{"compound": "Ag substituting for Cu at the (101)[010] symmetric tilt grain boundary in θ-CuAl2", "system": "1.08 solute atoms per nm²", "method": "PBEsol + Landauer transport", "remark": "the same calculation in r2SCAN missed its lab check on pure metals' clean boundaries; a lower structure of the clean boundary exists; may not be converged", "solute-induced increase in specific grain boundary resistance [fΩ m²]": -0.012, "AR [fΩ m²]": 0.625, "mean electron reflectance [%]": 38.7, "Landauer conductance per unit cross-sectional area [×10¹⁵ S/m²]": 0.6195}
{"compound": "TS1 (Hf(OH)₃-OHf(OH)₃ + NH₃, Hf–O cleavage, HfO₂ cluster model, aq.)", "system": "3 further explicit waters, etchant at 1 mol/L, a path on which the metal first binds the new group; at this point: Hf-N forms", "method": "ωB97M-V/SMD//B3LYP-D4", "bond order (Wiberg) of the Hf–O linkage to the departing fragment": 0.44, "IAO charge on the central Hf atom [e]": 1.76, "IAO-derived partial atomic charge on the O being displaced [e]": -0.83, "bond order (Wiberg) of the nascent Hf–N bond": 0.09}
{"compound": "a stack of amorphous HfO2 between Pt(111) electrodes", "system": "interface 2", "method": "DFT-r2SCAN", "remark": "one small model of the interface; the same calculation in HSE06 failed its lab check on electron barriers", "valence band offset between the electrode Fermi level and the oxide VBM [eV]": 1.56}
{"compound": "HF adsorbed on W(110)", "method": "detailed balance with unit sticking on optB88-vdW//rev-vdW-DF2", "remark": "the same calculation in rev-vdW-DF2 missed its lab check on binding energies", "log10 k_des(200 °C) in s⁻¹": 11.0, "log10 k_des(300 °C) in s⁻¹": 11.5, "log10 k_des(400 °C) in s⁻¹": 11.8}